{"compound": "SnSi5Ge6", "space_group": "P3m1", "method": "DFT (PBE)", "lattice constant a [Å]": 4.026, "lattice constant c [Å]": 19.78, "density [g/cm³]": 4.156, "mean distance to the nearest neighbour [Å]": 2.437}
{"compound": "orthorhombic SnHgSeTe", "space_group": "Pmm2, no. 25", "system": "uniaxial strain ε = +3% along [010]", "method": "DFT (r2SCAN)", "lattice constant a [Å]": 4.419, "lattice constant b [Å]": 5.943, "lattice constant c [Å]": 4.480, "density [g/cm³]": 7.423, "mean distance to the nearest neighbour [Å]": 2.857, "longest distance from Se to its first shell of neighbours [Å]": 2.971}
{"compound": "rhombohedral ScBiAl2O6", "space_group": "R3, no. 146", "system": "uniaxial strain ε = +1.6% along [0001]", "method": "DFT (PBE)", "lattice constant a [Å]": 5.261, "lattice constant c [Å]": 13.58, "density [g/cm³]": 6.181, "mean distance to the nearest neighbour [Å]": 1.974, "shortest distance from Al to its first shell of neighbours [Å]": 1.886, "longest distance from Al to its first shell of neighbours [Å]": 2.017}
{"compound": "monoclinic ordered PdGe0.5Si0.5", "space_group": "P21/m, no. 11", "system": "+1.5% equibiaxial strain in (010)", "method": "DFT (PBEsol)", "lattice constant a [Å]": 5.720, "lattice constant b [Å]": 3.406, "lattice constant c [Å]": 6.265, "density [g/cm³]": 8.532, "mean distance to the nearest neighbour [Å]": 2.459, "shortest distance from Ge to its first shell of neighbours [Å]": 2.512}